DFT results

Calculations on Pt substituting for Ir in CaIrO3 [P6322] (1 in 6) with DFT (r2SCAN) yield a lattice constant a of 5.486 Å, a lattice constant c of 5.200 Å, a mean distance from the doped site to its 6 nearest neighbours of 2.039 Å and a change in volume per atom of 0.370 %.

With r2SCAN+D3(BJ), we obtain for a copper substitutional on zinc in Mg$_2$SnZnO$_4$ [No. 25] (1 in 4) a lattice constant a of 4.201 Å, a lattice constant b of 6.785 Å, a lattice constant c of 3.266 Å, a mean distance from the doped site to its 6 nearest neighbours of 2.132 Å and a change in volume per atom of -0.605 %.

With DFT (r2SCAN), we obtain for NbCoNiAl [No. 216] a lattice constant a of 5.962 Å, a density of 7.442 g/cm³, a mean distance to the nearest neighbour of 2.582 Å and a shortest distance between two atoms of 2.582 Å.

Calculations on AuAlS$_2$ [No. 166] with DFT (r2SCAN) yield a lattice constant a of 3.541 Å, a lattice constant c of 21.43 Å, a density of 6.168 g/cm³, a mean distance to the nearest neighbour of 2.327 Å and a shortest distance between two atoms of 2.300 Å.

With DFT (r2SCAN), we obtain for a bismuth substitutional on cobalt in Co$_2$C [No. 58] (1 in 16) a lattice constant a of 4.144 Å, a lattice constant b of 4.566 Å, a lattice constant c of 2.980 Å, a mean distance from the doped site to its 3 nearest neighbours of 2.527 Å and a change in volume per atom of 5.639 %.

Calculations on a sheet of ordered BiSbS$_{1.5}$Se$_{1.5}$ with hybrid DFT (HSE06) yield a lattice constant a of 3.974 Å, a lattice constant b of 11.19 Å and a height between the outermost atoms of 5.093 Å.

Calculations on a silicon substitutional on arsenic in Sc$_4$AsS$_2$ [No. 11] (1 in 4) with DFT (r2SCAN) yield a lattice constant a of 3.701 Å, a lattice constant b of 12.19 Å, a lattice constant c of 6.254 Å, a mean distance from the doped site to its 6 nearest neighbours of 2.774 Å and a change in volume per atom of 0.370 %.

Calculations on an oxygen substitutional on nitrogen (next to 4 Ga) in ordered In$_{0.6}$Ga$_{0.4}$N [No. 119] (1 in 25) with DFT (r2SCAN) yield a lattice constant a of 3.386 Å, a lattice constant c of 24.18 Å, a mean distance from the doped site to its 4 nearest neighbours of 2.075 Å and a change in volume per atom of 0.508 %.